## bare Pd(111), surface Pd atom (bonded to 9 Pd, and to Si of the adsorbate; 0.1 Å above the adsorbate-free surface's top heavy atom) beside reacted SiHMe3 (split into C3H9Si (on Pd) and H (on Pd)), coverage 0.95 per nm²
r2SCAN+rVV10 results
remark: other products may be lower
minimum Pd–Pd bond length: 2.74 angstrom
d_max(Pd–Pd): 2.80 angstrom
d(Pd–Si_ads): 2.31 angstrom